Simulation summary

[transition-state theory on r²SCAN+rVV10] isolated In adatom on the bare NiAl(110) surface (remark: this method missed its lab check on barriers; only a scale, as the barrier is under 3 kT): hopping rate per path in the easiest direction at 25 °C = 2.4e+11 s⁻¹, hopping rate per path in the easiest direction at 100 °C = 3.5e+11 s⁻¹, hopping rate per path in the easiest direction at 250 °C = 5.3e+11 s⁻¹, hopping rate per path in the easiest direction at 400 °C = 6.6e+11 s⁻¹
[transition-state theory on RPBE with PBEsol's prefactor] Ge adatom on Rh(110) (remark: the same calculation in r2SCAN+rVV10 missed its lab check on barriers): hopping rate per path in the easiest direction at 25 °C = 1.9e+07 s⁻¹, hopping rate per path in the easiest direction at 100 °C = 1.9e+08 s⁻¹, hopping rate per path in the easiest direction at 250 °C = 2.7e+09 s⁻¹, hopping rate per path in the easiest direction at 400 °C = 1.1e+10 s⁻¹
[transition-state theory on r²SCAN+rVV10] a single V adatom on Cu(110) (remark: this method missed its lab check on barriers; the adatom is metastable, as it's lower once it enters or rearranges the surface; only a scale, as the barrier is under 3 kT): hopping rate per path in the easiest direction at 400 °C = 1.5e+11 s⁻¹
[transition-state theory on RPBE with PBEsol's prefactor] a single Cu adatom on Ru(0001) with Bi in a quarter of its top layer (remark: not checked against measurements; the clean slab's structure differs between functionals; the added element's arrangement is assumed): hopping rate per path in the easiest direction at 25 °C = 2100 s⁻¹, hopping rate per path in the easiest direction at 100 °C = 160000 s⁻¹, hopping rate per path in the easiest direction at 250 °C = 2.2e+07 s⁻¹, hopping rate per path in the easiest direction at 400 °C = 3.3e+08 s⁻¹
[transition-state theory on rev-vdW-DF2] a single In adatom on bare GaN(10-10) (remark: the same calculation in r2SCAN+rVV10 missed its lab check on barriers; the prefactor is assumed, and may be tenfold off): hopping rate per path in the easiest direction at 25 °C = 5.6e+09 s⁻¹, hopping rate per path in the easiest direction at 100 °C = 2.9e+10 s⁻¹, hopping rate per path in the easiest direction at 250 °C = 2e+11 s⁻¹, hopping rate per path in the easiest direction at 400 °C = 6.3e+11 s⁻¹
[transition-state theory on PBEsol with r²SCAN+rVV10's prefactor] single Cu adatom on Al(111) with 0.25 ML Pd substituted into the top layer (remark: not checked against measurements; a lower route may have been missed; a lower site may have been missed; the adatom is metastable, as it's lower once it enters or rearranges the surface; the adatom is partly embedded, or the surface buckles under it; probably depends on the cell's size; the added element's arrangement is assumed): hopping rate per path in the easiest direction at 25 °C = 0.076 s⁻¹, hopping rate per path in the easiest direction at 100 °C = 45 s⁻¹, hopping rate per path in the easiest direction at 250 °C = 64000 s⁻¹, hopping rate per path in the easiest direction at 400 °C = 3.6e+06 s⁻¹
[transition-state theory on r²SCAN+rVV10] single H atom adsorbed on monolayer WS2 (remark: this method missed its lab check on barriers): hopping rate per path in the easiest direction at 25 °C = 2.3e+09 s⁻¹, hopping rate per path in the easiest direction at 100 °C = 1.4e+10 s⁻¹, hopping rate per path in the easiest direction at 250 °C = 1.2e+11 s⁻¹, hopping rate per path in the easiest direction at 400 °C = 4.3e+11 s⁻¹
[transition-state theory on RPBE with PBEsol's prefactor] Co/Pt(111) (single adatom, 3% biaxial tensile strain) (remark: not checked against measurements): hopping rate per path in the easiest direction at 25 °C = 1.4e+08 s⁻¹, hopping rate per path in the easiest direction at 100 °C = 1.1e+09 s⁻¹, hopping rate per path in the easiest direction at 250 °C = 1.2e+10 s⁻¹, hopping rate per path in the easiest direction at 400 °C = 4.7e+10 s⁻¹